Simulation summary

SrZn2F6 (strontium zinc fluoride) in C2/m, #12 by r2SCAN -> shortest distance from Zn to its first shell of neighbours 1.959 Å, longest distance from Zn to its first shell of neighbours 2.122 Å